Calculated properties

Formula & Space group & Functional & Result \\
\hline
monoclinic La$_2$Fe$_2$Si$_2$N & C2/m & r²SCAN & Bader volume averaged over La sites 21.4 Å^3; Bader volume averaged over Fe sites 13.6 Å^3; Bader volume averaged over Si sites 22.2 Å^3; Bader volume averaged over N sites 12.7 Å^3 \\
CaPt6B3 & Cm & r²SCAN & absorption cross section per unit volume of a small sphere in water from 400 to 700 nm 16 μm²/μm³; absorption cross section per unit volume of a small sphere in water from 700 to 1350 nm 4.3 μm²/μm³ \\